Simulation summary

Within PET-MAD-S 1.6 (machine-learned potential), CsRbAuF₆ [Cm] (+2% biaxial strain in the (010) plane) (remark: without LO-TO splitting) is found to have a highest-frequency Γ mode without LO–TO splitting of 578 1/cm.